1. Mg4O5Zn (10-1) (space group C2/m, No. 12): r2SCAN+rVV10 ionization potential (IP) 5.12 eV
2. Mn13Si2 (space group P-1): r²SCAN enthalpy of formation -0.07 eV atom⁻¹